formula, symmetry, case, measured, method, remark, result
zinc-blende aluminium arsenide, -, "(110) slab, 10.1 Å thick film", AlAs (F-43m): ionisation energy = 6 eV, SCAN, -, ionization potential 5.60 eV
orthorhombic niobium tungsten silicide (NbWSi4), "Cmmm, orthorhombic", -, -, MACE-MPA-0 (machine-learned potential), -, lowest ω_opt(Γ) (< 0 if imaginary) 149.1 cm^-1
Ag, Fm-3m, "(001) surface, 16.2 Å film", Ag (Fm-3m): mean surface energy = 1.14 J/m², SCC-DFTB (tight binding), -, γ_surf 1.22 J/m²
PbSiCS, R3m, "sheet, 1 layer", -, revPBE+D3(BJ)+SOC, doubtful, electron affinity χ 3.73 eV